Calculated properties

When K2Cd3O4 (space group C2/c) is calculated with r2SCAN shifted to the HSE06 gap, the static refractive index n(0) is 1.97, the ε_inf is 3.90, the index of refraction at 589 nm is 2.22, the long-wavelength Δn is 0.026, the optical anisotropy Δn (589 nm) is 0.161 and the optical absorption edge at 1 μm⁻¹ (direct transitions only) is 2.14 eV.
We ran r2SCAN+U+rVV10 shifted to the HSE06 gap on CaMnCl6 (space group C2) and found that its static refractive index n(0) is 2.01, its ε_inf is 4.04, its index of refraction at 589 nm is 2.25, its long-wavelength Δn is 0.020, its optical anisotropy Δn (589 nm) is 0.031 and its optical absorption edge at 1 μm⁻¹ (direct transitions only) is 2.31 eV.
When Pt3V2S8 (space group Pbam) is calculated with r2SCAN shifted to the HSE06 gap, the static refractive index n(0) is 3.79, the ε_inf is 14.4, the index of refraction at 589 nm is 3.85, the long-wavelength Δn is 0.325, the optical anisotropy Δn (589 nm) is 0.404 and the optical absorption edge at 1 μm⁻¹ (direct transitions only) is 1.02 eV.
We ran r2SCAN+rVV10 shifted to the HSE06 gap on K2Ag2ThS4 (space group C2/m) and found that its static refractive index n(0) is 2.31, its ε_inf is 5.33, its index of refraction at 589 nm is 2.45, its long-wavelength Δn is 0.130, its optical anisotropy Δn (589 nm) is 0.174 and its optical absorption edge at 1 μm⁻¹ (direct transitions only) is 2.84 eV.
When InGaSe3 (space group P21/m) is calculated with r2SCAN+rVV10 shifted to the HSE06 gap, the static refractive index n(0) is 2.72, the ε_inf is 7.40, the index of refraction at 589 nm is 3.06, the long-wavelength Δn is 0.157, the optical anisotropy Δn (589 nm) is 0.169 and the optical absorption edge at 1 μm⁻¹ (direct transitions only) is 2.31 eV.
We ran r2SCAN shifted to the HSE06 gap on PrGdZn2As2O2 (space group P4mm) and found that its static refractive index n(0) is 2.97, its ε_inf is 8.84, its index of refraction at 589 nm is 3.31, its long-wavelength Δn is 0.177, its optical anisotropy Δn (589 nm) is 0.294 and its optical absorption edge at 1 μm⁻¹ (direct transitions only) is 2.63 eV.
We ran r2SCAN+rVV10 shifted to the HSE06 gap on Cs2PdCl4 (space group P4/mmm) and found that its static refractive index n(0) is 1.68, its ε_inf is 2.83, its index of refraction at 589 nm is 1.72, its long-wavelength Δn is 0.149, its optical anisotropy Δn (589 nm) is 0.173 and its Abbe coefficient is 28. As measured, Cs2PdCl4 (phase not stated) has a refractive index of 1.716 (middle principal value).
When NaSrInAs2 (space group C2/m) is calculated with r2SCAN+rVV10 shifted to the HSE06 gap, the static refractive index n(0) is 2.97, the ε_inf is 8.83, the index of refraction at 589 nm is 3.28, the long-wavelength Δn is 0.238, the optical anisotropy Δn (589 nm) is 0.065 and the optical absorption edge at 1 μm⁻¹ (direct transitions only) is 1.04 eV.
We ran r2SCAN+U+rVV10 shifted to the HSE06 gap on Na2MnCl6 (space group R-3) and found that its static refractive index n(0) is 2.06, its ε_inf is 4.26, its index of refraction at 589 nm is 2.44, its long-wavelength Δn is 0.019, its optical anisotropy Δn (589 nm) is 0.088 and its optical absorption edge at 1 μm⁻¹ (direct transitions only) is 2.28 eV.
We ran r2SCAN+rVV10 shifted to the HSE06 gap on C11H11BrN2O2 (space group P21) and found that its static refractive index n(0) is 1.89, its ε_inf is 3.57, its index of refraction at 589 nm is 2.02, its long-wavelength Δn is 0.562, its optical anisotropy Δn (589 nm) is 0.750 and its optical absorption edge at 1 μm⁻¹ (direct transitions only) is 2.44 eV.
When Ra4ZrRu3O12 (space group R-3m) is calculated with r2SCAN shifted to the HSE06 gap, the static refractive index n(0) is 2.84, the ε_inf is 8.08, the index of refraction at 589 nm is 2.30, the long-wavelength Δn is 1.162, the optical anisotropy Δn (589 nm) is 0.706 and the optical absorption edge at 1 μm⁻¹ (direct transitions only) is 1.46 eV.
When Tl2U3TiO12 (space group R-3m) is calculated with r2SCAN shifted to the HSE06 gap, the static refractive index n(0) is 2.11, the ε_inf is 4.44, the index of refraction at 589 nm is 2.18, the long-wavelength Δn is 0.039, the optical anisotropy Δn (589 nm) is 0.033 and the Abbe coefficient is 20.
When K3Tb3ThSe8 (space group R-3m) is calculated with r2SCAN+rVV10 shifted to the HSE06 gap, the static refractive index n(0) is 2.29, the ε_inf is 5.24, the index of refraction at 589 nm is 2.45, the long-wavelength Δn is 0.168, the optical anisotropy Δn (589 nm) is 0.231 and the Abbe coefficient is 10.
We ran r2SCAN shifted to the HSE06 gap on BaSiO3 (space group R-3m) and found that its static refractive index n(0) is 1.87, its ε_inf is 3.51, its index of refraction at 589 nm is 1.89, its long-wavelength Δn is 0.017, its optical anisotropy Δn (589 nm) is 0.019 and its Abbe coefficient is 66. Experiment gives BaSiO3 (amorphous) a refractive index of 1.646 (at 589 nm).
We ran r2SCAN shifted to the HSE06 gap on Rb2Zr3OF12 (space group R-3m) and found that its static refractive index n(0) is 1.58, its ε_inf is 2.49, its index of refraction at 589 nm is 1.59, its long-wavelength Δn is 0.008, its optical anisotropy Δn (589 nm) is 0.007 and its Abbe coefficient is 71.
When CsNdCdTe3 (space group Cmcm) is calculated with r2SCAN+rVV10 shifted to the HSE06 gap, the static refractive index n(0) is 2.54, the ε_inf is 6.47, the index of refraction at 589 nm is 2.86, the long-wavelength Δn is 0.149, the optical anisotropy Δn (589 nm) is 0.301 and the optical absorption edge at 1 μm⁻¹ (direct transitions only) is 2.30 eV.
We ran r2SCAN+rVV10 shifted to the HSE06 gap on NaLi2SbCl8 (space group P-1) and found that its static refractive index n(0) is 1.78, its ε_inf is 3.19, its index of refraction at 589 nm is 1.90, its long-wavelength Δn is 0.120, its optical anisotropy Δn (589 nm) is 0.269 and its optical absorption edge at 1 μm⁻¹ (direct transitions only) is 2.49 eV.
We ran r2SCAN shifted to the HSE06 gap on MgRhF5 (space group C2/c) and found that its static refractive index n(0) is 1.62, its ε_inf is 2.62, its index of refraction at 589 nm is 1.65, its long-wavelength Δn is 0.145, its optical anisotropy Δn (589 nm) is 0.187 and its Abbe coefficient is 25.
We ran r2SCAN+U+rVV10 shifted to the HSE06 gap on CdMn2Br6 (space group C2/m) and found that its static refractive index n(0) is 1.96, its ε_inf is 3.84, its index of refraction at 589 nm is 2.01, its long-wavelength Δn is 0.044, its optical anisotropy Δn (589 nm) is 0.050 and its Abbe coefficient is 28.
When BaSn2S3 (space group C2/c) is calculated with r2SCAN+rVV10 shifted to the HSE06 gap, the static refractive index n(0) is 2.93, the ε_inf is 8.57, the index of refraction at 589 nm is 3.60, the long-wavelength Δn is 0.298, the optical anisotropy Δn (589 nm) is 0.566 and the optical absorption edge at 1 μm⁻¹ (direct transitions only) is 1.74 eV.
We ran r2SCAN shifted to the HSE06 gap + SOC on TlInAl2Br8 (space group R-3) and found that its static refractive index n(0) is 1.92, its ε_inf is 3.68, its index of refraction at 589 nm is 1.98, its long-wavelength Δn is 0.013, its optical anisotropy Δn (589 nm) is 0.016 and its Abbe coefficient is 21.
We ran r2SCAN+rVV10 shifted to the HSE06 gap on PbTcO4F (space group C2/m) and found that its static refractive index n(0) is 1.99, its ε_inf is 3.98, its index of refraction at 589 nm is 2.08, its long-wavelength Δn is 0.047, its optical anisotropy Δn (589 nm) is 0.061 and its Abbe coefficient is 15.
When MgP2 (space group Pna2_1) is calculated with r2SCAN shifted to the HSE06 gap, the static refractive index n(0) is 2.60, the ε_inf is 6.78, the index of refraction at 589 nm is 2.88, the long-wavelength Δn is 0.187, the optical anisotropy Δn (589 nm) is 0.301 and the optical absorption edge at 1 μm⁻¹ (direct transitions only) is 2.32 eV.
We ran r2SCAN+rVV10 shifted to the HSE06 gap on CsKSiTeS2 (space group C2/m) and found that its static refractive index n(0) is 2.02, its ε_inf is 4.08, its index of refraction at 589 nm is 2.10, its long-wavelength Δn is 0.205, its optical anisotropy Δn (589 nm) is 0.263 and its Abbe coefficient is 16.
When TlIBr2 (space group R-3m) is calculated with r2SCAN+rVV10 shifted to the HSE06 gap, the static refractive index n(0) is 2.10, the ε_inf is 4.41, the index of refraction at 589 nm is 2.29, the long-wavelength Δn is 0.768, the optical anisotropy Δn (589 nm) is 0.997 and the optical absorption edge at 1 μm⁻¹ (direct transitions only) is 2.64 eV.
We ran r2SCAN shifted to the HSE06 gap on CaHfGeO5 (space group C2/c) and found that its static refractive index n(0) is 1.83, its ε_inf is 3.35, its index of refraction at 589 nm is 1.85, its long-wavelength Δn is 0.049, its optical anisotropy Δn (589 nm) is 0.054 and its Abbe coefficient is 49.
We ran r2SCAN shifted to the HSE06 gap on Li8ReO6 (space group R-3) and found that its static refractive index n(0) is 1.83, its ε_inf is 3.36, its index of refraction at 589 nm is 1.87, its long-wavelength Δn is 0.032, its optical anisotropy Δn (589 nm) is 0.038 and its Abbe coefficient is 30.
When CsNbOBr4 (space group C2) is calculated with r2SCAN+rVV10 shifted to the HSE06 gap, the static refractive index n(0) is 2.08, the ε_inf is 4.34, the index of refraction at 589 nm is 2.23, the long-wavelength Δn is 0.234, the optical anisotropy Δn (589 nm) is 0.386 and the Abbe coefficient is 7.0.
When KAtBr4 (space group I4/mcm) is calculated with r2SCAN+rVV10 shifted to the HSE06 gap, the static refractive index n(0) is 2.20, the ε_inf is 4.85, the index of refraction at 589 nm is 2.42, the long-wavelength Δn is 0.361, the optical anisotropy Δn (589 nm) is 0.482 and the Abbe coefficient is 6.4.
When C10H11NO3S (space group P-1) is calculated with r2SCAN+rVV10 shifted to the HSE06 gap, the static refractive index n(0) is 1.75, the ε_inf is 3.06, the index of refraction at 589 nm is 1.79, the long-wavelength Δn is 0.288, the optical anisotropy Δn (589 nm) is 0.330 and the Abbe coefficient is 25.
We ran r2SCAN shifted to the HSE06 gap on Fr2In4O7 (space group P-31m) and found that its static refractive index n(0) is 2.01, its ε_inf is 4.05, its index of refraction at 589 nm is 2.09, its long-wavelength Δn is 0.042, its optical anisotropy Δn (589 nm) is 0.030 and its Abbe coefficient is 14.
We ran r2SCAN+U shifted to the HSE06 gap on buergerite (NaFe3Al6Si6O21(BO3)3F) and found that its static refractive index n(0) is 1.68, its ε_inf is 2.83, its index of refraction at 589 nm is 1.70, its long-wavelength Δn is 0.067, its optical anisotropy Δn (589 nm) is 0.076 and its Abbe coefficient is 39. Experiment gives it a refractive index of 1.655 (buergerite, at 589 nm, along c).